## (NH4)3Pb3BiTe4F4 (#160)
HSE results
calculated band gap: 1.49 eV

## Ba3CeSe7 (Imm2)
r²SCAN+rVV10 results
shear modulus: 20 GPa
Young's modulus: 52 GPa

## Ba6PdTe3 (#164)
r²SCAN+rVV10 results
formation energy: -1.34 eV per atom

## BaCaNb2O6 (Pmn21)
r²SCAN results
contrast of the reflectance between polarisations at 633 nm: 9 points
redness a* less yellowness b*: 36

## InGaTeSe (#160)
r²SCAN+rVV10 results
formation energy: -0.53 eV per atom

## YTiO3F (#12)
evGW0 from r²SCAN results
least direct gap by evGW0: 6.47 eV

## Li4InGa3Te8 (#81)
r²SCAN+rVV10 results
volume: 30.3 Å³ per atom

## AgSe (#216), wavelength: 633, thickness: 10
r²SCAN, from the optical spectrum results
plasma energy of the free electrons: 5.15 eV

## ordered Ta0.75Nb0.25Tc (#229), (211) surface
r²SCAN results
surface energy: 3.34 J/m²

## La2MgO4 (P42/ncm)
HSE results
calculated least direct gap: 4.64 eV
calculated band gap with spin-orbit coupling: 4.58 eV

## NaCa2Lu2AsSe2S2 (C2/m)
r²SCAN+rVV10 results
bulk modulus: 62 GPa

## La2CuThO6 (#123), temperature: 300
r²SCAN results
share of the heat-carrying phonons' scattering that is by four-phonon collisions at 300 K by the Boltzmann equation in r2SCAN: 4.6 %
free path beyond which half of the heat is carried at 300 K by the Boltzmann equation in r2SCAN: 18.0 nm

## Pd5Al3 (#55)
r²SCAN results
net magnetic moment: 0.00 μB per atom

## CuGaSb2 (#29)
r²SCAN+rVV10 results
volume: 23.4 Å³ per atom

## Mo6B5 (#38)
GGA-PBEsol results
net magnetic moment: 0.00 μB per atom

## ordered Hf0.5Ti0.5N (#123)
the Boltzmann equation for a metal (r²SCAN, scaled by Ziman's formula, with PBEsol's spin-orbit correction) results
phonon-limited resistivity at 77 K by Ziman's formula in r2SCAN, with any correction for spin-orbit coupling: 3.08 μΩ cm

## K2BiVO6 (#62)
r²SCAN results
formation energy: -1.91 eV per atom

## TlCuO (#76)
r²SCAN+U results
calculated least direct gap: 1.32 eV

## Hg3CdGa2S2Cl6 (#2)
HSEsol results
calculated least direct gap: 3.23 eV
calculated band gap with spin-orbit coupling: 3.06 eV
density: 5.10 g/cm³
energy above competing phases: 26 meV/atom

## CsTa3O8 (#167)
HSE results
calculated band gap: 4.95 eV

## Cs3TaO2(O2)2 (Fmm2)
HSE results
net magnetic moment: 0.00 μB per atom

## Cs3Nb2SbO6F6 (#13)
r²SCAN results
bulk modulus: 72 GPa

## Mo3AlGe5 (#5)
r²SCAN results
net magnetic moment: 0.00 μB per atom

## Sn4O7 (#10), temperature: 300
Boltzmann equation in r²SCAN results
mean width of the phonons, as a share of their frequency, in r2SCAN at 300 K: 0.9 %

## Pt2TiO6 (#10), (101) surface
r²SCAN results
surface energy: 0.54 J/m²

## ordered Sr0.5Ca0.5O2 (#12), gap: HSE06, wavelength: 589, thickness: 500
r²SCAN with independent particles and HSE06's gap results
spread of the onset of absorption between polarisations: 0.23 eV
absorption coefficient at 589 nm: 0.00 per μm
limiting solar efficiency of a film 500 nm thick: 0.0 %
electronic permittivity by independent particles: 3.10
Abbe number: 51.0

## MoO2Br2 (molybdenum dibromide dioxide) (#8)
r²SCAN results
formation energy: -1.37 eV per atom
measured: MoO2Br2 (phase not stated): formation enthalpy -636 kJ/mol, or -1.32 eV/atom

## KBa3Ce3PaAs8 (#166), temperature: 600, bands: hse06, carriers: holes, doping: 19
strained cells' stresses (r²SCAN) results
longitudinal modulus, as AMSET was given it: 95 GPa

## MoO2 (molybdenum dioxide) (#194), temperature: 300
r²SCAN+D4 results
lattice thermal conductivity in its best direction at 300 K by the Boltzmann equation in r2SCAN: 213.75 W/(m K)
mean lattice thermal conductivity with one isotope of each element at 300 K by the Boltzmann equation in r2SCAN: 169.23 W/(m K)
share of the heat-carrying phonons' scattering that is by four-phonon collisions at 300 K by the Boltzmann equation in r2SCAN: 1.3 %
free path beyond which half of the heat is carried at 300 K by the Boltzmann equation in r2SCAN: 191.1 nm
lattice thermal conductivity along a at 300 K by the Boltzmann equation in r2SCAN: 213.75 W/(m K)
lattice thermal conductivity along b at 300 K by the Boltzmann equation in r2SCAN: 213.75 W/(m K)

## ordered Mg0.5Zn0.5S (#122), temperature: 300
Boltzmann equation in r²SCAN results
mean lattice thermal conductivity at 300 K by the Boltzmann equation in r2SCAN: 14.74 W/(m K)
lattice thermal conductivity in r2SCAN at 300 K in the worst direction: 14.4 W/(m K)
ratio of the best direction's lattice thermal conductivity to the worst's at 300 K by the Boltzmann equation in r2SCAN: 1.07
mean width of the phonons, as a share of their frequency, at 300 K by the Boltzmann equation in r2SCAN: 1.02 %
share of the lattice thermal conductivity that is tunnelling between modes at 300 K by the Boltzmann equation in r2SCAN: 1.35 %

## Mg15Al2N2 (P3m1), wavelength: 800, thickness: 10
r²SCAN, for the best-conducting or the mean polarisation results
remark: above a zero of ε1 at 0.71 eV that is too damped to count
energy of the lowest plasmon for the best-conducting or the mean polarisation: 10.16 eV

## HgPoS2 (R-3m)
optB86b-vdW results
density: 7.05 g/cm³
energy above competing phases: 57 meV/atom
states at Fermi level: 0.01 per eV per atom